Calculated properties

Zn2GaNO2 (space group Cmc21) by MACE-MPA-0 (machine-learned potential) => volume 12 Å³/atom
TaPt5 (space group Cmmm) by r2SCAN-L => volume 16 Å³/atom
TiRuIrAl (space group F-43m) by r2SCAN+rVV10 => volume 14 Å³/atom
ScZnIn (space group F-43m) by MS-PBEl => volume 22 Å³/atom